Simulation summary

MgMnSe$_2$ in R-3m, no. 166 by r2SCAN+DMFT at 600 K with no U on the anions, paramagnetic, at long wavelengths → DMFT refractive index n in the long-wavelength limit 2.44
ScRhH$_3$ in Cmcm, no. 63 by r2SCAN → ΔH$_f$ -0.63 eV per atom
Pm$_4$HgS$_2$ in P6$_3$/mmc, no. 194 by r2SCAN+rVV10 (remark: 4f moments left out; the magnetic order is undecided) → largest site-resolved magnetic moment 0.12 μB, spontaneous magnetization 0.07 T, magnitude of the spin polarisation of the Fermi-level density of states 25 %
Ba$_2$SmInSe$_5$ in Cmc2$_1$, no. 36 by HSE06 (remark: 4f levels left out) → computed E$_g$^dir 1.97 eV
Mg$_2$NF in I4$_1$/amd, no. 141, (101) surface plane by r2SCAN → γ$_{surf}$ 1.07 J/m2
In$_2$ZrSe$_3$ in P2$_1$/m, no. 11 by r2SCAN → crystal density 5.42 g/cm^3, energy relative to competing phases 38 meV/atom, cohesion energy 3.99 eV per atom
ZnBeTe2 in I-42d, temperature: 300 by r2SCAN → κ$_L$ along c at 300 K (r2SCAN-BTE) 15.11 W/(m·K)
Mg$_2$TeSe in P-4m2, no. 115 by r2SCAN+rVV10 with independent particles and HSE06's gap, where absorption reaches 1 per μm → photon energy at α = 1 × 10⁴ cm⁻¹ 3.04 eV
Ca4InO5 in I4/m by r2SCAN+rVV10 → net magnetic moment μ 0.00 μ_B/atom
TlPt$_2$S$_3$ in P-3m1, no. 164 by r2SCAN+rVV10 → thermal-conductivity-weighted median phonon mean free path at 300 K from r2SCAN BTE calculations 20.4 nm, proportion of heat-carrying phonon scattering due to four-phonon interactions in an r2SCAN BTE calculation at 300 K 9.2 %
MnFe$_5$Ge$_3$ in P-31m, no. 162 by r2SCAN → largest site-resolved magnetic moment 3.42 μB
Y4CN in Imma by r2SCAN → crystal density 4.83 g/cm^3, energy relative to competing phases 40 meV/atom, cohesion energy 5.64 eV per atom, density of states at the Fermi level 0.58 per eV per atom
ScTi$_2$Co$_3$ in P4/mmm, no. 123 by r2SCAN+rVV10, for the best-conducting or the mean polarisation (remark: above a zero of ε1 at 1.03 eV that is too damped to count) → lowest plasmon energy (best-conducting or mean polarization) 15.21 eV
B11 TiAu by PBEsol → ΔH$_f$ -0.47 eV per atom
ZnGa$_{10}$O$_{16}$ in R3m, no. 160 by r2SCAN → K$_0$ 192 GPa
Hg$_3$BeSe$_4$ in I-42m, no. 121 by G₀W₀@r2SCAN → fast impact-ionisation onset E$_{onset}$ (electrons, G0W0) 6.49 eV, computed G0W0 band gap used for the impact ionization rates 0.75 eV, hole energy at the onset of rapid impact ionization from G₀W₀ 3.8 eV, hot-electron lifetime 15 eV above the conduction band edge (G0W0) 0.67 fs
LaI2 in I4/mmm by Eliashberg theory (on r2SCAN's linear response, with PBEsol's spin-orbit correction) → λ × mean-squared phonon energy 21.7 meV², ω$_{log}$ (r2SCAN, with any SOC correction) 9.6 meV
Mo$_2$S$_3$ in P2$_1$/m, no. 11 by PBEsol → crystal density 6.01 g/cm^3, energy relative to competing phases 56 meV/atom, density of states at the Fermi level 0.45 per eV per atom [measured: density = 5.91 g/cm³ (288 K)]
Zn3In2Te6 in C2 by HSE06 → computed E$_{gap}$ 1.77 eV
Fe$_3$Ni in Fm-3m, no. 225 by PBEsol → average transport spin polarization P (phonon scattering only) 94 %, phonon-limited current spin polarization P, maximized over direction 94 %, unsigned mean current spin polarisation with phonon scattering alone 94 %, electron-phonon resistivity at 300 K along the direction of highest conductivity 4.03 uOhm cm
LiBa$_3$Zr$_5$Ta$_3$O$_{21}$ in Cmc2$_1$, no. 36 by HSE06 → computed E$_g$^dir 4.72 eV
SrCa$_2$V$_2$O$_8$ in R-3, no. 148 by r2SCAN+U → K$_0$ 99 GPa
Ti2InC in P63/mmc by r2SCAN, with independent particles → extinction coefficient κ of the film at a wavelength of 365 nm 2.20, refractive index n of the film at 365 nm 2.94
TlCuHfS$_3$ in Cmcm, no. 63 by r2SCAN+rVV10 → computed E$_{gap}$ 1.03 eV